Simulation summary

compound	space group	system	theory	result
Ti4BaKSi8O24	C2/m, No. 12	neutral oxygen vacancy (V_O)	r²SCAN	change of the net moment by a vacancy -2 μB
Na4P2Se6	C2/m	-	r2SCAN+rVV10	volume 25.4 Å³ per atom
MoNbAs2S4	P21/c, No. 14	-	r²SCAN	density 4.63 g/cm³; energy above competing phases 36 meV/atom; cohesive energy 4.49 eV/atom; states at Fermi level 0.31 per eV per atom
CdMg2As2	P63mc, No. 186	-	r²SCAN	volume 24.4 Å³ per atom
LaInSb	P4/nmm	no spin	r2SCAN+rVV10	density 6.65 g/cm³; cohesive energy 4.19 eV/atom; states at Fermi level 0.314 per eV per atom
Fe6Ru7Ga	R-3	-	r²SCAN	density 10.08 g/cm³; energy above competing phases 34 meV/atom; cohesive energy 5.38 eV/atom; states at Fermi level 0.68 per eV per atom
Os2TiSn	Fm-3m	-	r2SCAN+rVV10	volume 15.4 Å³ per atom
WMgO4	Pbcn, No. 60	-	r²SCAN	magnetic moment 0.00 μB per atom
MgNaSbO4	Pbcn, No. 60	-	r²SCAN	formation energy -2.11 eV per atom
RuAl2	I4/mmm	(001) surface	r²SCAN	surface energy 1.77 J/m²
HfCa3P2Se2	R-3m, No. 166	-	r2SCAN+rVV10	calculated band gap 0.00 eV
AgBO2	Cc, No. 9	-	HSE06	formation energy -1.58 eV per atom
Ga3Cu12Ni(10-10) surface	P63/mmc, No. 194	slab: large	RPBE	adsorption energy of H by RPBE -0.10 eV; adsorption energy of CH3 by RPBE 1.15 eV; adsorption energy of H less that of CH3 by RPBE -1.24 eV
BiY2Sb	R-3m, No. 166	-	r²SCAN	density 6.87 g/cm³; energy above competing phases 1 meV/atom; cohesive energy 4.53 eV/atom; states at Fermi level 0.11 per eV per atom
TlSe-type InTe	-	-	r²SCAN	shear modulus 13 GPa; Young's modulus 34 GPa
Lu2Nb3N	P4/nmm	-	r²SCAN	volume 18.1 Å³ per atom
MnBe2Y2Si2O10(001) surface	P21/c, No. 14	-	r2SCAN+U	ionization energy 4.59 eV
RhLa2	Pnma, No. 62	-	r²SCAN	formation energy -0.59 eV per atom
Tc9CrAs19Te	Pm, No. 6	-	r2SCAN+rVV10	magnetic moment 0.19 μB per atom
Ac2KTe3	P63/mmc, No. 194	-	r2SCAN+rVV10	formation energy -1.75 eV per atom
Ta3Y8PbO21(130) surface	C2, No. 5	-	r²SCAN	surface energy 1.16 J/m²
MoTa2KSi6N12	P-62m, No. 189	-	r²SCAN	shear modulus 59 GPa; Young's modulus 151 GPa
Yb4BaTe5	R-3m, No. 166	-	r2SCAN+rVV10	density 7.50 g/cm³; energy above competing phases 21 meV/atom; cohesive energy 4.24 eV/atom
ZnMg3Te4	Pmn21, No. 31	-	r2SCAN+rVV10	density 4.20 g/cm³; energy above competing phases 12 meV/atom; cohesive energy 3.02 eV/atom
ZnMg2O3	Immm, No. 71	-	HSEsol	formation energy -2.43 eV per atom
Pt2AlSi	Pmn21	-	r²SCAN	density 12.12 g/cm³; energy above competing phases 13 meV/atom; cohesive energy 5.81 eV/atom; states at Fermi level 0.18 per eV per atom
MgTi6C3O6	P-31m	-	r²SCAN	formation energy -2.33 eV per atom
CaLuHfO3N	Pnma	-	PBE0	formation energy -2.96 eV per atom
Ti36MgSi17N18	P-6m2, No. 187	-	r²SCAN	magnetic moment 0.00 μB per atom
Te16SeO47	C2, No. 5	-	r2SCANh	magnetic moment 0.00 μB per atom
Si2B2O7	P21/c	-	r²SCAN	bulk modulus 277 GPa
La2BN3	P21/c, No. 14	-	r²SCAN	formation energy -1.46 eV per atom